With r2SCAN+rVV10, we obtain for the reaction C5H7O2* + H2 → Hacac + H* at a full inhibitor layer of acetylacetone (enol) (bound by Hacac + OH* → C5H7O2* + H2O; 3.1 per nm²) on amorphous Ta2O5 with 4.7 OH per nm² (1.27 nm² cell) (remark: one patch of a glass that a learned potential made; the slab has a lower form) a d(H–Ta) of the new bond in the product of 1.84 Å.